crystal  space group  case  method  remark  result
4H-carborundum  -  Si-on-C antisite adjacent to the O interstitial, at the k site of C, total magnetic moment 1 μ_B for q = +3 and 0 μ_B for q = +2  DD-r²SCAN + one-dimensional multiphonon theory with HSE06 coupling  one charge is never the lowest (negative U); the repulsion is overstated; such values missed their lab check badly, and real capture can be far faster  direct MPE hole capture cross section at 300 K (initial charge +2) 5.3e-20 cm²
alpha-aluminum(III) oxide  -  As on the O site, total magnetization (μB): 0 for q = +3, 1 for q = +2, metastable minimum for q = +2  DD-r²SCAN + one-dimensional multiphonon theory with HSE06 coupling  it has rearranged away from the named sites; one charge is never the lowest (negative U); from an extrapolated curve; other routes probably dominate; depends on where the coupling is taken; such values missed their lab check badly, and real capture can be far faster  electron capture cross section by direct multiphonon emission at 300 K for the defect in charge state +3 1.3e-23 cm²
bixbyite scandium sesquioxide  -  Al on the Sc site, Sc site with O coordination number 6 and average bond distance 2.12 Å, supercell moment 1 μB for charge +1, 0 μB for charge 0, metastable atomic arrangement for charge 0  HISS + one-dimensional multiphonon theory with HSE06 coupling  from an extrapolated curve; near or past the s-wave limit, so it only shows fast capture; such values missed their lab check badly, and real capture can be far faster  direct MPE hole capture cross section at 300 K (initial charge 0) 5.2e-15 cm²
germanium  -  substitutional Ga impurity adjacent to a substitutional In impurity, N↑ − N↓ equivalent to 0 μB at q = 0 and 1 μB at q = -1  HISS + one-dimensional multiphonon theory with HSE06 coupling  the pair isn't bound at some charges; from an extrapolated curve; near or past the s-wave limit, so it only shows fast capture; such values missed their lab check badly, and real capture can be far faster  direct MPE hole capture cross section at 300 K (initial charge -1) 2.3e-13 cm²
α-quartz silicon(IV) oxide  -  Al on the Si site adjacent to the F interstitial, N↑ − N↓ equivalent to 1 μB at q = +1 and 0 μB at q = 0  DD-r²SCAN + one-dimensional multiphonon theory with HSE06 coupling  the same atoms are lower as another defect; the carrier changes its orbital on the way; from an extrapolated curve; near or past the s-wave limit, so it only shows fast capture; such values missed their lab check badly, and real capture can be far faster  direct MPE hole capture cross section at 300 K (initial charge 0) 1.1e-14 cm²
elemental silicon  -  substitutional Au impurity adjacent to a substitutional Se impurity, N↑ − N↓ equivalent to 1 μB at q = 0 and 0 μB at q = -1  HSE06 + one-dimensional multiphonon theory  from an extrapolated curve; such values missed their lab check badly, and real capture can be far faster  electron capture cross section by direct multiphonon emission at 300 K for the defect in charge state 0 3.3e-15 cm²; electron capture cross section by direct multiphonon emission at 150 K for the defect in charge state 0 5.8e-15 cm²; electron capture cross section by direct multiphonon emission at 450 K for the defect in charge state 0 2.3e-15 cm²; direct multiphonon electron capture coefficient at 300 K for the defect in charge state 0 6.9e-08 cm³/s; thermal activation energy of σ_n near 300 K, electron capture at q = 0 -0.02 eV
monoclinic HfO2  P21/c  W on Hf's site next to a vacancy of O, on the O site with 3 Hf neighbours at a mean 2.08 Å, net spin 3 μB at charge -1 and 2 μB at charge -2  r²SCAN + one-dimensional multiphonon theory with HSE06 coupling  the spin is unsure; the carrier changes its orbital on the way; from an extrapolated curve; other routes probably dominate; such values missed their lab check badly, and real capture can be far faster  electron capture cross section by direct multiphonon emission at 300 K for the defect in charge state -1 6.6e-19 cm²
β-gallium sesquioxide  C2/m, no. 12  Li on the Ga site adjacent to the H interstitial, at the Ga site with 4 O neighbors (average distance 1.84 Å), spin moment 2 μB in the +1 charge state and 1 μB in the 0 charge state  HSE06 + one-dimensional multiphonon theory  the carrier changes its orbital on the way; from an extrapolated curve; other routes probably dominate; such values missed their lab check badly, and real capture can be far faster  electron capture cross section by direct multiphonon emission at 300 K for the defect in charge state +1 8.5e-23 cm²; electron capture cross section by direct multiphonon emission at 150 K for the defect in charge state +1 1.1e-23 cm²; electron capture cross section by direct multiphonon emission at 450 K for the defect in charge state +1 7.7e-22 cm²; direct multiphonon electron capture coefficient at 300 K for the defect in charge state +1 1.9e-15 cm³/s; thermal activation energy of σ_n near 300 K, electron capture at q = +1 0.12 eV
HfZrO4  Pc  S on O's site, on the O site with 2 Hf + 2 Zr neighbours at a mean 2.19 Å, net spin 0 μB at charge +6 and 1 μB at charge +5  HISS + one-dimensional multiphonon theory with HSE06 coupling  it has rearranged away from the named sites; one charge is never the lowest (negative U); an unsure charge correction; the carrier moves to other atoms on the way, and a lower barrier may exist; a lower structure may be missing; other routes probably dominate; such values missed their lab check badly, and real capture can be far faster  electron capture cross section by direct multiphonon emission at 300 K for the defect in charge state +6 1.8e-17 cm²
gallium mononitride  -  As on the N site adjacent to a N self-interstitial, N↑ − N↓ equivalent to 1 μB at q = +2 and 0 μB at q = +1  HSE06 + one-dimensional multiphonon theory  it has rearranged away from the named sites; one charge is never the lowest (negative U); the pair isn't bound at some charges; other routes probably dominate; depends on where the coupling is taken; such values missed their lab check badly, and real capture can be far faster  electron capture cross section by direct multiphonon emission at 300 K for the defect in charge state +2 2.6e-20 cm²; electron capture cross section by direct multiphonon emission at 150 K for the defect in charge state +2 3.4e-21 cm²; electron capture cross section by direct multiphonon emission at 450 K for the defect in charge state +2 2.2e-19 cm²; direct multiphonon electron capture coefficient at 300 K for the defect in charge state +2 6.7e-13 cm³/s; thermal activation energy of σ_n near 300 K, electron capture at q = +2 0.12 eV
wurtzite AlN  P63mc  Be on Al's site next to interstitial H, net spin 1 μB at charge -1 and 0 μB at charge -2  HISS + one-dimensional multiphonon theory with HSE06 coupling  one charge is never the lowest (negative U); the pair isn't bound at some charges; such values missed their lab check badly, and real capture can be far faster  electron capture cross section by direct multiphonon emission at 300 K for the defect in charge state -1 3.9e-19 cm²
bixbyite diindium trioxide  Ia-3, no. 206  Sn on the In site adjacent to the In vacancy, 6-fold O-coordinated In site (mean distance 2.18 Å) and 6-fold O-coordinated In site (mean distance 2.19 Å), total magnetic moment 1 μB for q = +1 and 0 μB for q = 0  HISS + one-dimensional multiphonon theory with HSE06 coupling  one charge is never the lowest (negative U); other routes probably dominate; such values missed their lab check badly, and real capture can be far faster  electron capture cross section by direct multiphonon emission at 300 K for the defect in charge state +1 2.4e-17 cm²
tetragonal strontium titanium trioxide  I4/mcm, no. 140  Au on the Ti site, N↑ − N↓ equivalent to 0 μB at q = +1 and 1 μB at q = 0  HISS + one-dimensional multiphonon theory with HSE06 coupling  one charge is never the lowest (negative U); the carrier changes its orbital on the way; depends on the cell's size; may include a distortion of the host itself; such values missed their lab check badly, and real capture can be far faster  direct MPE hole capture cross section at 300 K (initial charge 0) 1.2e-17 cm²
zinc monoxide  -  As on the Zn site, N↑ − N↓ equivalent to 0 μB at q = +3 and 1 μB at q = +2  HISS + one-dimensional multiphonon theory with HSE06 coupling  one charge is never the lowest (negative U); from an extrapolated curve; such values missed their lab check badly, and real capture can be far faster  electron capture cross section by direct multiphonon emission at 300 K for the defect in charge state +3 4.8e-14 cm²
rutile titanium(IV) oxide  -  Os on the Ti site, N↑ − N↓ equivalent to 1 μB at q = +3 and 2 μB at q = +2  HISS + one-dimensional multiphonon theory with HSE06 coupling  depends on the cell's size; the host also self-traps holes; depends on where the coupling is taken; such values missed their lab check badly, and real capture can be far faster  direct MPE hole capture cross section at 300 K (initial charge +2) 1.3e-15 cm²
monoclinic zirconium(IV) oxide  P2₁/c, no. 14  N on the O site, O site with Zr coordination number 3 and average bond distance 2.09 Å, supercell moment 1 μB for charge 0, 0 μB for charge -1, metastable atomic arrangement for charge -1  HSE06 + one-dimensional multiphonon theory  one charge is never the lowest (negative U); the host also self-traps holes; other routes probably dominate; near or past the s-wave limit, so it only shows fast capture; such values missed their lab check badly, and real capture can be far faster  direct MPE hole capture cross section at 300 K (initial charge -1) 4.5e-15 cm²; direct MPE hole capture cross section at 450 K (initial charge -1) 6.7e-15 cm²; nonradiative hole capture coefficient at 300 K, direct multiphonon emission, for a centre initially in charge state -1 2.9e-08 cm³/s; E_a(σ_p) near 300 K, q = -1 before capture 0.02 eV
diamond (carbon)  -  substitutional Se impurity, total magnetization (μB): 0 for q = 0, 1 for q = -1, metastable minimum for q = 0  HSE06 + one-dimensional multiphonon theory  such values missed their lab check badly, and real capture can be far faster  electron capture cross section by direct multiphonon emission at 300 K for the defect in charge state 0 1.9e-15 cm²; electron capture cross section by direct multiphonon emission at 150 K for the defect in charge state 0 2.8e-15 cm²; electron capture cross section by direct multiphonon emission at 450 K for the defect in charge state 0 1.4e-15 cm²; direct multiphonon electron capture coefficient at 300 K for the defect in charge state 0 3.2e-08 cm³/s; thermal activation energy of σ_n near 300 K, electron capture at q = 0 -0.02 eV
tetragonal germanium(IV) oxide  -  Co on the Ge site, N↑ − N↓ equivalent to 1 μB at q = 0 and 0 μB at q = -1  DD-r²SCAN + one-dimensional multiphonon theory with HSE06 coupling  a lower electronic state was found; other routes probably dominate; depends on where the coupling is taken; such values missed their lab check badly, and real capture can be far faster  direct MPE hole capture cross section at 300 K (initial charge -1) 5.2e-16 cm²
indium gallium zinc oxide  P2/m, no. 10  N on the O site adjacent to Sn on the Ga site, cation-ordered structure, O site coordinated by 2 Ga + 2 Zn (mean distance 2.03 Å), total magnetic moment 1 μB for q = +3 and 0 μB for q = +2  r²SCAN + one-dimensional multiphonon theory with HSE06 coupling  one charge is never the lowest (negative U); the pair isn't bound at some charges; one charge would lose its carrier to a band; other routes probably dominate; such values missed their lab check badly, and real capture can be far faster  electron capture cross section by direct multiphonon emission at 300 K for the defect in charge state +3 2.8e-16 cm²